crystal; symmetry; method; computed band gap [eV]
As2 Ba1 Nb1 Ru1; #119; DFT (r2SCAN); 0.00
CrCmO₄; #98; hybrid DFT (HSE06); 1.96
C₁₄H₁₅NO₂; #41; r2SCAN+rVV10; 2.62
Rb3K3FeBr8; C2/m; hybrid DFT (HSE06); 3.85